TaN(001)/a-Al2O3/TaN(001) stack with 4.8 extra O atoms per nm², Ta atom (bonded to 1 O at 2.03 Å and 4 N at 2.15 to 2.27 Å; 2.3 Å from the defect's centre; in the electrode's outer plane) at an N vacancy (in the electrode's outer plane) in a stack | PBEsol ΔSCF on r²SCAN geometries (remark: atoms' shifts narrowly missed their lab check; one small model of the interface; the stack has a lower, rebuilt form) | Ta 4f chemical shift with respect to TaF5 vapour (solid's binding energy from the Fermi level, vapour's from the vacuum level): -11.54 eV | Ta 4f XPS chemical shift from the mean line of the electrode interior in the defect-free stack: -0.26 eV | initial-state part of ΔEB(Ta 4f) w.r.t. the mean EB of interior electrode sites with the defect absent: -0.24 eV | Ta 4f BE shift due to core-hole screening, relative to the mean line inside the electrode with the defect absent: -0.02 eV
TaN(001)/a-HfO2/TaN(001) stack with 4.8 extra O atoms per nm², Ta atom (bonded to 5 N at 2.17 to 2.27 Å and 1 Ta at 2.85 Å; 2.1 Å from the defect's centre; 4.5 Å into the electrode from the electrode's other outer plane) at an N vacancy (4.4 Å into the electrode from the electrode's outer plane) in a stack | LAK ΔSCF on r²SCAN geometries (remark: atoms' shifts narrowly missed their lab check; one small model of the interface; the stack has a lower, rebuilt form) | Ta 4f chemical shift with respect to TaF5 vapour (solid's binding energy from the Fermi level, vapour's from the vacuum level): -12.08 eV | Ta 4f XPS chemical shift from the mean line of the electrode interior in the defect-free stack: -0.30 eV